Calculated properties

Q: What does GGA-PBEsol give for AlGaInN3 (space group Cm)?
A: The transverse speed of sound in a polycrystal is 3.923 km/s and the elastic Debye temperature is 564.5 K.